Calculated properties

At the r2SCAN with semicore states level, an O atom (bonded to 3 Ga at 1.84 to 2.05 Å) in non-crystalline Ga-Zn oxide of metal composition Ga:Zn = 5:1 (quenched structure 8, no defects) (remark: such values missed their lab check; a learned potential made the glass) shows a quadrupole coupling C_Q of ¹⁷O of 5.16 MHz. At the LAK on r2SCAN geometries level, a Zn atom (bonded to 4 O at 1.92 to 2.06 Å) in a-InGaZnO (In:Ga:Zn = 2:1:2) (quenched structure 5, no defects) (remark: such values missed their lab check; a learned potential made the glass) shows a quadrupole coupling C_Q of ⁶⁷Zn of -20.4 MHz. According to r2SCAN+rVV10, initially bare Rh(111), after adsorbing 1.3 N per nm² (0.75 nm² cell) (remark: its electronic state is in doubt; r2SCAN+rVV10's magnetism here may be an artefact) has a mean Bader charge before the modification (surface Rh bonded to 1 N of the added atoms) of -0.05 e, a mean Bader charge after the modification (surface Rh bonded to 1 N of the added atoms) of 0.21 e, a mean length of the intact back bonds to Rh before the modification (surface Rh bonded to 1 N of the added atoms) of 2.668 Å and a mean length of the intact back bonds to Rh after the modification (surface Rh bonded to 1 N of the added atoms) of 2.715 Å. At the LAK on r2SCAN geometries level, MgZnO2(Pmc21):Si_Mg 12.5%, 2.6×10²¹ cm⁻³ (ordered alloy, neutral dopants in a periodic supercell, undoped r2SCAN lattice parameters, without SOC) (remark: not checked against measurements) shows a number of free electrons per dopant of 2. At the rev-vdW-DF2 level, the reaction Ru(CH2CHCHCH2)(PhEt)* + O* → Ru(cyclo[C(CH2CH2)CHCHCHCHCH])(CH2CHCHCH2)* + OH* on Ru(10-15) precovered with 5.9 O per nm² (1.69 nm² cell, PhEt: ethylbenzene) (remark: this method missed its lab check on clean surfaces' barriers; the layer rearranges into a higher form than its reference, and a lower one may exist; the search may have missed a lower arrangement of the layer; the clean surface's cell may differ in width; the clean surface's value is doubtful; further bonds break past the saddle) shows an energy of the transition state less that on the clean surface, both relative to the gas of 1.97 eV. According to r2SCAN+rVV10, Y- and Mo-codoped o-HfO2 (Pca2₁), Y at 6.25% and Mo at 3.12% of the cation sublattice (zero stress, one Hf29Y2MoO64 special quasirandom structure (SQS)) has a mean Bader charge of Y of 2.25 e, a mean Bader charge of Hf of 2.73 e, a mean Bader charge of Mo of 2.85 e and a mean Bader charge of O of -1.35 e. According to HSE06 hybrid DFT, a Hf atom occupying an In lattice site neighboring a Mg atom occupying an In lattice site in bixbyite In2O3 (most stable geometry for each charge state) (remark: the supercell may bias an open shell's anisotropy; not checked against measurements) has a slope of the formation energy with tensile biaxial strain in the (001) plane (charge +1, Fermi level at the valence band top, minimum over orientations) of 20 meV/%, a slope of the formation energy with tensile biaxial strain in the (001) plane (charge +1, Fermi level at the valence band top, maximum over orientations) of 92 meV/%, a slope of the formation energy with tensile strain under uniaxial stress along [110] (charge +1, Fermi level at the valence band top, minimum over orientations) of 2 meV/% and a slope of the formation energy with tensile strain under uniaxial stress along [110] (charge +1, Fermi level at the valence band top, maximum over orientations) of 38 meV/%. At the HSE06 hybrid DFT level, an Ir atom occupying a Si lattice site in β-Si3N4 (q = 0, S = 1/2, approximate Cs symmetry) shows a net spin on all the Ir atoms of 0.57 electrons, a net spin on all the N atoms of 0.38 electrons and a net spin on all the Si atoms of 0.05 electrons. At the DFT (PBEsol) level, the band of the in-plane vibration of H bonded to three Mo (the lower in wavenumber of 2 such; one mode per cell) at the reacting site after the step NH3 → NH2* + H* (NH3 dissociates at a bond to H) on Mo(110) with O occupying threefold hollows at half-monolayer coverage, (2×1) (1.1 nm² surface cell) (remark: not checked against measurements; the product may have lower forms) shows an infrared intensity (per cell, field normal to the surface) of 0.0 km/mol. At the DD-PBE0 on HSE06 geometries level, an Ir atom occupying a Ti lattice site in tetragonal SrTiO3 (charge +1, spin 1, about C1 symmetry, nucleus: Ti with 6 O at 1.86 to 2.11 Å, 3.99 Å from the atom with the most spin, mean of 2 alike) (remark: not checked against measurements; some of the distortion may be the host's own) shows a quadrupole coupling eQVzz/h of ⁴⁷Ti of 17.4 MHz. According to PBEsol on rescaled r2SCAN geometries, Br trapped at a vacancy in Pd (Fm-3m) (Br next to 12 Pd) (remark: not checked against measurements; run without spin, though r2SCAN would give the crystal moments; the small cell strains the interstitial, raising its energy) has a binding energy of interstitial Br to the vacancy (positive if they attract, without zero-point energy) of 4.59 eV and a binding energy of interstitial Br to the vacancy (positive if they attract, with zero-point energy from r2SCAN) of 4.62 eV. At the r2SCAN+rVV10 on rescaled PBEsol geometries level, the step running along the [1-11] direction on the (110) facet of tungsten silicide WSi2 (single-layer step on vicinal C11b (4 3 -1), unreconstructed, L_terrace = 13.7 Å, PBEsol third-lowest-energy termination at midpoint chemical potentials, least-coordinated W with CN 5, deficit of 1 Si atom per step period relative to stoichiometry) (remark: such dipoles came out smaller than the few measured ones) shows a step dipole moment per period (positive if it lowers the work function) of 0.361 D. At the r2SCAN+rVV10 level, the etch step *HfF + HF(g) → *HfF-F + H (on 1 O), where F is shared with Hf (HF splitting its H-F bond; once the site has reacted with 1 HF) on amorphous HfO2 at zero adsorbate coverage (1.19 nm² supercell) (remark: not checked against measurements; one patch of a glass that a learned potential made) shows an activation barrier (from the adsorbed state) of 0.35 eV, a transition-state energy (relative to the separated reactants) of -0.26 eV and a reverse barrier of 0.29 eV. According to r2SCAN meta-GGA, F-43m GaP containing 3.9×10²⁰ cm⁻³ of Te_P defects (1.56% of P sites) (neutral impurities periodically arranged on sites of -43m symmetry, cell dimensions from r2SCAN for the undoped crystal) (remark: not checked against measurements) has a mean nearest-neighbor distance of Te of 2.640 Å, a displacement of Te from the lattice site of 0.00 Å and a mean nearest-neighbor distance of the replaced atom in the undoped host of 2.361 Å. At the B3LYP-D4/C-PCM with no outer waters level, aqueous [Ti(C4H3O5)(OH)3]²⁻ (distorted octahedral, singlet, ligand bound by 1 alcohol O and 2 carboxyl O; ligand, in any protonation state: L-malate) shows a bond length from Ti to the ligand's alcohol O of 1.914 Å, a shortest bond length from Ti to the ligand's carboxyl O of 2.161 Å, a longest bond length from Ti to the ligand's carboxyl O of 2.169 Å, a shortest bond length from Ti to hydroxide of 1.881 Å and a longest bond length from Ti to hydroxide of 1.895 Å. At the r2SCAN meta-GGA level, a Zn atom (bonded to 3 O; to 4 O without the defect; 1.58 Å from the defect) at an O vacancy (charge 0; the missing O was bonded to 1 In and 3 Zn; nearest metals Zn at 1.5 Å, Zn at 1.6 Å, Zn at 1.6 Å, In at 2.4 Å and Zn at 3.6 Å) in amorphous In-Ga-Zn oxide (In:Ga:Zn = 1:1:4) (remark: such values missed their lab check; a learned potential made the glass) shows a quadrupole coupling C_Q of ⁶⁷Zn of -15.9 MHz and a field-gradient asymmetry η of 0.18. At the r2SCAN meta-GGA level, a Si dangling bond (backed by three O) with added H near the interface of SiO2 on Si0.5Ge0.5(001) strained to Si (3.2 Å into the amorphous SiO2 from interface 2) (remark: one site in one model; a lower structure may be missing; the same calculation in HSE06 missed its lab check) shows a binding energy (positive if bound) relative to interstitial H 5.4 Å into the amorphous SiO2 (Fermi level at the VBM of Si0.5Ge0.5) of 3.44 eV, a binding energy (positive if bound) relative to interstitial H 5.4 Å into the amorphous SiO2 (Fermi level at mid-gap of Si0.5Ge0.5) of 3.62 eV and a binding energy (positive if bound) relative to interstitial H 5.4 Å into the amorphous SiO2 (Fermi level at the CBM of Si0.5Ge0.5) of 3.42 eV. According to r2SCAN molecular dynamics, the recoil ejection of F from the surface of bare p(2×2) buckled-dimer (100) surface of germanium modified by adding 1.6 HF per square nanometer (outward normal impulse on an outermost fluorine atom bound to 1 surface germanium atom, 1.28 nm² simulation cell at 0 K) (remark: not checked against measurements) has an outward kinetic energy left to the F once it has escaped (estimated after a recoil of 5.227 eV) of 0.13 eV and an outward kinetic energy left to the F once it has escaped (estimated after a recoil of 7.097 eV) of 2.10 eV. According to r2SCAN meta-GGA, polar orthorhombic (Pca21) ZrO2 (clamped to the polar phase's (011) plane at -2% biaxial strain, in its own lowest orientation) (remark: not checked against measurements) has an energy relative to the polar Pca21 film of 0.0 meV per formula unit. At the r2SCAN meta-GGA level, amorphous indium tin zinc oxide (In:Sn:Zn = 4:1:1 in atomic ratio) with interstitial hydrogen (average over samples) (remark: a learned potential made the glass; not checked against measurements; the RPA puts such levels lower in energy) shows a transition level below conduction band (+1/-1, between each charge's most stable site, counting only the hydride at -1) of -1.47 eV. According to B3LYP-D4/C-PCM, the first intermediate in the aqueous cleavage of the Si-Si bond of SiF2-Si on an edge of a ten-atom cage cut from silicon and capped with H, as on a (100) face (a cluster model of silicon) by HF2⁻ with NH4⁺ (3 further explicit waters, etchant at 1 mol/L, its parts already together, associative path; at this point: adduct) has a Si-Si distance (bond to the leaving group) of 2.354 Å. According to RPBE//rev-vdW-DF2, the reaction NiCp(NO)* → Ni(cyclo[CCHCHCHCH])(NO)* + H* on Si-terminated NiSi2(111) precovered with 7.8 Cl per nm² (1.15 nm² cell) (remark: an adsorbed state may be short-lived; the surface itself rearranges; the layer rearranges into a higher form than its reference, and a lower one may exist; the reactant is unbound in this method, so this means little) has an activation barrier from the adsorbed reactant of 3.72 eV. At the optB88-vdW//rev-vdW-DF2 level, the reaction Al(Me-amd)(CH3)* → Al(Me-amd)* + CH3* on Al-terminated Ni2Al3(10-11) (Me-amd: N,N'-dimethylacetamidinate) (remark: the same calculation in rev-vdW-DF2 missed its lab check; the saddle has no imaginary mode on a rigid slab) shows an activation barrier from the adsorbed reactant of 1.48 eV. According to transition-state theory with Eckart tunneling on CCSD(T)//ωB97X-D3(BJ), the gas-phase ligand exchange HfI4 + GeH4 → HfHI3 + GeH3I (remark: not checked against measurements; its basis overbinds saddles with such heavy atoms, so the barrier is probably too low) has a log10 of the rate constant in cm³ molecule⁻¹ s⁻¹ (100 °C, high-pressure limit) of -30.9, a log10 of the rate constant in cm³ molecule⁻¹ s⁻¹ (200 °C, high-pressure limit) of -27.2, a log10 of the rate constant in cm³ molecule⁻¹ s⁻¹ (300 °C, high-pressure limit) of -24.7 and a log10 of the rate constant in cm³ molecule⁻¹ s⁻¹ (400 °C, high-pressure limit) of -23.0. At the r2SCAN meta-GGA level, the B vacancy in h-BN (P6_3/mmc, hexagonal) (spin-polarized, total moment 1 μB at charge state 0 and 2 μB at charge state -1) (remark: may be a broken-symmetry spin state; such values missed their lab check) shows a relaxation energy (charge 0, from the geometry of charge -1) of 0.39 eV, a Huang Rhys factor (charge 0, from the geometry of charge -1) of 4.4, an effective phonon energy (charge 0, along the 0/-1 configuration coordinate) of 72 meV, a relaxation energy (charge -1, from the geometry of charge 0) of 0.40 eV, a Huang Rhys factor (charge -1, from the geometry of charge 0) of 4.5 and an effective phonon energy (charge -1, along the 0/-1 configuration coordinate) of 72 meV. According to ωB97M-V/C-PCM//B3LYP-D4, the aqueous cleavage of the Zr-O bond of Zr(OH)F2-OZr(OH)3 (a cluster model of ZrO2) by HF (3 further explicit waters, etchant at 1 mol/L, a path on which the metal first binds the new group) (remark: this method missed its lab check; the change with temperature is unreliable; the metal has fewer neighbors than in many solids, so may react far more easily than its film; the metal may hold too few waters; ωB97M-V's barriers on metals are below measured ones; forms with a further bridge, which can be much lower, were left out) has a log10 of the Eyring rate per bond in s⁻¹ (80 °C, 1 mol/L of etchant) of 3.2. According to optB88-vdW//rev-vdW-DF2, an adsorbed H atom on the mixed Al–Ir termination of IrAl(110) in the presence of preadsorbed Cl (8.8 atoms nm⁻²) (supercell area of 1.02 nm²) (remark: the same calculation in rev-vdW-DF2 missed its lab check on clean surfaces; the surface itself rearranges) has a formation energy (against H2(g)) of -0.11 eV and a change in adsorption energy from the clean surface (positive if weaker) of 0.47 eV. At the RPBE level, a 3-atom Sb cluster on θ-TaN(0001), with a full layer of NH in the places of the next N (unreacted with the surface) (remark: the same calculation in r2SCAN+rVV10 missed its lab check; an idealized termination) shows an energy of the heaped or upright form less the flat-lying form of 0.01 eV. According to HSE06 hybrid DFT, Cr on Ti's site in anatase TiO2 (I41/amd) (charge +1, spin 1/2, about Cs symmetry, nucleus: Cr with 6 O at 1.63 to 2.07 Å, part of the defect and with the most spin) has a net spin on the atom (in its Voronoi cell) of 1.177 electrons, a net s spin on the atom (in its PAW sphere) of 0.009 electrons, a net p spin on the atom (in its PAW sphere) of 0.014 electrons and a net d spin on the atom (in its PAW sphere) of 1.169 electrons. At the r2SCAN+rVV10 on r2SCAN geometries level, interstitial Ni in a-SiCN:H with 21 at.% H (energetically preferred site of each cell, arithmetic mean over cells) (remark: not checked against measurements; the glass is a bond-switching model; the guest binds to a flaw of the glass in some cells) shows a transition level above valence band (+2/0) of 0.74 eV and a transition level above valence band (0/-1) of 1.82 eV. At the one-shot HSE06 on r2SCAN+rVV10 orbitals and geometries level, a freestanding (111)-oriented ZrO2 thin film 6 cation layers thick, cut from the ferroelectric orthorhombic Pca2_1 phase (polar axis c, 1 × (OH⁻ on +P face, H⁺ on −P face) per 46 Å² cell, 2 Gd on Zr sites and 1 O vacancy per cell, dopants in the outermost cation plane on the negative side) (remark: not checked against measurements; includes a lasting rearrangement of the host) shows a solution energy (taking up bixbyite Gd2O3 and giving off monoclinic ZrO2) of -0.494 eV per Gd. According to r2SCAN with HSE06 band edges, a Cu interstitial in Zn4SeS3 (P-43m, cubic) (alloy with an ordered atomic arrangement) (remark: a lower state may be missing; a charge may not be stable; a further charge may be stable) has a highest stable charge of 1 e and a lowest stable charge of -1 e.